Formula, Symmetry, Case, Functional, Remark, Result
wurtzite GaN doped with 16.7% Y on the cation sites, -, "(0001) film at -2% biaxial strain, one quasi-random Ga40Y8N48 cell", r²SCAN, not checked against measurements, a-axis lattice constant 3.226 Å; c 5.341 Å
Si-terminated IrSi(011) slab (axes b < a < c) carrying adsorbed H2, -, -, optB88-vdW//rev-vdW-DF2, the same calculation in rev-vdW-DF2 missed its lab check, energy of adsorption (negative = exothermic) -0.07 eV
fully strained (unrelaxed in-plane) epitaxial Ti layer on Pt(111), -, 3 monolayers, r2SCAN+rVV10, the slab's magnetism may be an artefact, "workfunction 4.31 eV; shortest interfacial bond length to substrate Pt 2.67 Å; layer-resolved Hirshfeld spin moment per atom of the top layer, absolute value 1.19 Bohr magnetons; top-layer d-band center, ε_d − E_F 1.33 eV"
Ge (Fd-3m) with B on 3.12% of the Ge sites (1.4×10²¹ cm⁻³), -, "periodic array of neutral dopants, at the undoped r2SCAN lattice, no spin-orbit coupling, conduction band edge taken at L", TASK on r2SCAN geometries, the same calculation in HSE06 missed its lab check, shift of the absorption edge to higher energy 0.884 eV; optical effective mass of the valence-band holes 0.303 m_0; intraband plasma frequency 2.50 eV
amorphous SiO2 with 4.1 OH per nm², -, "reaction [C4H9O3P]H* + HfI4 → [C4H9O3P]HfI3* + HI at a full inhibitor layer of butylphosphonic acid (bound by BuPO3H2 + OH* → PC4H10O3* + H2O; 3.4 per nm²), less one molecule per cell,, 1.45 nm² cell", rev-vdW-DF2//r2SCAN+rVV10, not checked against measurements; a chelated product may be lower; one patch of a glass that a learned potential made; the slab has a lower form, "reaction energy including product desorption, relative to the separated reactants -0.86 eV"
Li3Tl, Fm-3m, r2SCAN structure, PBEsol + Boltzmann transport with a constant mean free path, not checked against measurements, "three-axis-averaged transverse orbital Δρ/ρ(0) at Bℓ = 100 T nm (ℓ the mean free path) 0.45 %; three-axis-averaged transverse orbital Δρ/ρ(0) at Bℓ = 1000 T nm (ℓ the mean free path) 18 %; longitudinal orbital magnetoresistance Δρ/ρ at Bℓ = 100 T nm, averaged over three axes 0.30 %; longitudinal orbital magnetoresistance Δρ/ρ at Bℓ = 1000 T nm, averaged over three axes 9.8 %"
Ta2N, P-3m1, "randomly placed H atoms on N sites, 3.0 per 100 lattice sites, or 9% of the N sites", r2SCAN on PBEsol geometries, -, "g(E_F), electronic density of states per atom at the Fermi level 0.40 states/(eV atom)"
"non-polar orthorhombic (Pbcn) HfO2 with Al on 12.5% of the cation sites and compensating vacancies on 3.12% of the O sites, with the dopants filling adjacent cation planes in turn, normal to the polar phase's a axis", -, "stress-free, Hf28Al4O62 cell", r²SCAN, not checked against measurements, computed bandgap (counting any defect levels) 4.67 eV
amorphous InGaO_x (In/Ga = 1/5), -, "Ga atom (bonded to 4 O; to 5 O without the defect; 2.16 Å from the defect) at an O vacancy (charge +2; the missing O was bonded to 3 Ga; nearest metals Ga at 2.0 Å, Ga at 2.2 Å, Ga at 2.3 Å, Ga at 3.2 Å and Ga at 3.9 Å)", LAK on r2SCAN geometries, such values missed their lab check; a learned potential made the glass, ⁷¹Ga quadrupole coupling C_Q (eQV_zz/h) -8.3 MHz
monoclinic zirconia, -, "F interstitial paired with a substitutional F impurity at the O site, in its lowest form at each charge", DD-r2SCAN, not checked against measurements, "donor level (+1/0) above E_v 1.09 eV; ∂(ε(+1/0) − E_VBM)/∂P -21 meV/GPa; pressure dependence of the (+1/0) level depth below E_C, d(E_C − E_T)/dP 23 meV/GPa"
gaseous GaMe2(CF3)⁺, -, "doublet, cation of: dimethyl(trifluoromethyl)gallium", ωB97X-D3(BJ), -, charge on the Ga atom from Hirshfeld population analysis (HPA) 0.72 e; net Hirshfeld charge of each methyl (CH3) ligand 0.03 e; trifluoromethyl group charge (Hirshfeld) 0.22 e; Hirshfeld spin population on the Ga atom 0.10; Hirshfeld N_α − N_β for each methyl ligand 0.03; CF3 Hirshfeld spin population 0.84
amorphous InGaZnO_x (In/Ga/Zn molar ratio 5/1/6), -, "In atom (neighbours O at 2.15, 2.15, 2.17, 2.20, 2.20 and 2.31 Å; nearest metal In at 3.13 Å; 5.35 Å from the defect) at an O vacancy (charge +1; the missing O was bonded to 1 In and 2 Zn; nearest metals Zn at 1.9 Å, Zn at 1.9 Å, In at 2.3 Å, Zn at 2.8 Å and Zn at 3.1 Å)", r²SCAN, a learned potential made the glass; it may ionize in a larger cell; this form is never the stable one in HSE06, s-orbital spin population in the atom's PAW sphere 0.004 electrons; p-orbital spin population in the atom's PAW sphere 0.002 electrons; d contribution to the atomic spin moment inside the PAW sphere 0.001 electrons